Calculated properties

Within rev-vdW-DF2//r2SCAN+rVV10, the reaction O-H* + HfCl4 → O-HfCl3* + HCl at a full inhibitor layer of aniline (bound by aniline + NH2* → C6H6N* + NH3; 3.8 per nm²) on aminated (001) facet of monoclinic HfO2 with bridge sites occupied by NH2 at 3.8 groups/nm² and OH at 3.8 groups/nm² (1.06 nm² supercell) (remark: not checked against measurements; the slab has a lower form) is found to have a reaction energy (from the separated reactants to the separated products) of 0.15 eV.

Within transition-state theory on rev-vdW-DF2//r2SCAN+rVV10, the reaction CCTBA → Co2(CO)6* + C6H10* (CCTBA = dicobalt hexacarbonyl tert-butylacetylene) at a full inhibitor layer of butanethiol (bound by BuSH → C4H9S* + ½ H2; 5.6 per nm²), less one molecule per cell, on clean (100) surface of TiN (lateral cell area 1.78 nm², under 10 Pa of gas) (remark: not checked against measurements; a surface atom is drawn up, over an unknown barrier; from a constrained structure, not a true saddle; its electronic state is in doubt; the final products' energy is unknown; the inhibitors move aside, over an unknown barrier; the reference layer relaxed to a lower form; with estimated vibrations) is found to have a log10 of the net rate per site in s⁻¹, ignoring competing reactions (150 °C) of -80.3, a log10 of the net rate per site in s⁻¹, ignoring competing reactions (250 °C) of -65.4 and a log10 of the net rate per site in s⁻¹, ignoring competing reactions (350 °C) of -55.2.